Calculated properties

| Compound | Symmetry | Functional | Bandgap calculated with spin–orbit coupling (SOC) [eV] |
|---|---|---|---|
| GdPtSn | P-62m | r2SCAN meta-GGA | 0.00 |